Computed values

With r2SCAN-D4//PBE0-D3(BJ), we obtain for the gas-phase reaction PMe3 + HF → PMe2F + CH4 a ΔH_rxn at 298 K of -69.3 kJ/mol. Calculations on an isolated pair of neutral Cr and Lu atoms (lowest electronic state found, relative to the separate atoms) with scalar-relativistic Hartree-Fock (remark: not checked against measurements) yield an interatomic potential at 2.2 Å of 2.039 eV and an interatomic potential at 2.4 Å of 0.963 eV. With ωB97M-V//ωB97X-D3(BJ), we obtain for the gas-phase ligand exchange MoH2Cp2 + AlI3 → MoHCp2I + AlHI2 (remark: not checked against measurements; the saddle lies below the separated products) a Δ‡H at 298 K (singlet PES, referenced to separated reactants) of 17.4 kJ/mol. Calculations on an O vacancy near the interface of amorphous Al2O3 on bixbyite In2O3(001) (2.4 Å into the bixbyite In2O3 from interface 1, total charge +2, reaction: H in the O vacancy + H on a nearby anion → the vacancy + H2) with hybrid DFT (HSE06) (remark: one path at one site in one model; the reactants have a lower arrangement; not checked against measurements) yield a forward activation energy of 0.73 eV and an energy of the final state relative to the initial state of 0.56 eV. With PBE0-D3(BJ)//ωB97X-D3(BJ), we obtain for the gas-phase ion-pair formation e⁻ + SiFClI → SiFCl⁺ + I⁻ + e⁻ (remark: not checked against measurements) a thermochemical threshold E_th(0 K) of 8.51 eV. Calculations on an In atom (neighbours O at 2.06, 2.10, 2.11, 2.14 and 2.24 Å; nearest metal Ga at 2.98 Å; 6.04 Å from the defect) at an O vacancy holding one H (charge 0; as H on metal; the missing O was bonded to 2 In, 1 Ga and 1 Zn; nearest metals Ga at 1.9 Å, In at 2.4 Å, Zn at 2.5 Å, In at 2.6 Å and In at 3.6 Å) in amorphous oxide with a metal composition of In:Ga:Zn = 3:2:1 with DFT (r2SCAN) (remark: a learned potential made the glass; it may ionize in a larger cell; this form is never the stable one in HSE06) yield a site-projected s spin magnetisation (PAW sphere) of 0.002 electrons, a p component of the local spin magnetization in the PAW sphere of 0.000 electrons and a d component of the site-projected spin magnetisation (PAW sphere) of 0.000 electrons. Calculations on the reaction 1/2 Cl2(g) → Cl(surface) on bare AlN(10-10) following chlorine adsorption, 8.6 × 10¹⁴ cm⁻² Cl added (0.93 nm² surface cell) with RPBE//r2SCAN+rVV10 (remark: not checked against measurements; a rebuilt layer, which a real surface needn't reach) yield a cumulative average reaction energy up to this coverage, starting from zero of -1.16 eV and a ΔE_r averaged over the coverage interval starting at 6.5 nm⁻² and ending at this coverage of 1.03 eV. Calculations on an aluminum-on-titanium substitution in rutile titanium(IV) oxide with DD-RSH-CAM (remark: this method missed its lab check) yield an E(0/-) - E_VBM of 0.97 eV and an E_CBM - E(0/-) of 3.11 eV. Calculations on perovskite SrZrO3 with 2 Ca for Sr in 8 formula units (one quasi-random cell, stress-free, space group P21/m, pseudocubic axes a ≤ b ≤ c, single domain at 0 K and fixed strain) with DFT (PBEsol) (remark: not checked against measurements) yield a large-signal ε_r (E ∥ a, ±1 MV/cm) of 42.7, a field-induced polarization along a at 1 MV/cm of 3.70 μC/cm2 and a stored energy density at 1 MV/cm along a of 1.84 J/cm³. Calculations on the layered hexagonal polymorph of GaN (kept unbuckled) with beryllium on 12.5% of the metal sites and 4.17% of the nitrogen sites vacant for charge balance (unstressed, disorder represented by a single Ga42Be6N46 quasirandom cell) with r2SCAN+rVV10 yield a volume per cation of 21.72 Å³ and a lattice parameter ratio c/a of 1.427. With PBEsol ΔSCF on r2SCAN geometries, we obtain for a pair made of a zinc vacancy and a tin-on-indium substitution in indium gallium zinc oxide (InGaZnO4) [P2/m, #10] (Ga and Zn ordered in rows, charge -1, on the In site with 6 O at 2.17 to 2.23 Å, atom: Sn with 6 O at 2.02 to 2.16 Å, part of the defect) (remark: such values missed their lab check, which had only other elements) a Sn 3d core-level shift with respect to Sn_Ga in the +1 charge state of -0.93 eV. With harmonic transition-state theory on r2SCAN+rVV10//rev-vdW-DF2, we obtain for H loss from CHCHCHCHCH* to give CHCHCCHCH* and H* on Si-terminated C49-TiSi2(021) (a axis shortest, b axis longest) (remark: the same calculation in rev-vdW-DF2 missed its lab check on barriers; the barrier may be too low, as DFT didn't follow the whole path) a log10(k_1/s⁻¹), forward step, T = 200 °C of 12.3, a log10(k_1/s⁻¹), forward step, T = 300 °C of 12.5, a log10(k_1/s⁻¹), forward step, T = 400 °C of 12.5 and a log10 of the reverse rate coefficient in s⁻¹ per surface site at 300 °C, for unit coverages of the reacting species of 2.1.